DFT results

With r2SCAN+rVV10, we obtain for a single Ni adatom on Cu(100) a minimum adatom–Cu distance at the TS of the lowest-barrier hop of 2.27 angstrom, a saddle-point height over the outermost atom of the clean surface, lowest-energy hopping path of 1.78 angstrom, a Bader charge at the saddle point of the lowest-barrier hop of 0.07 e and an abs(ms) of the adatom from Hirshfeld partitioning, saddle point of the lowest-barrier hop of 1.09 μB.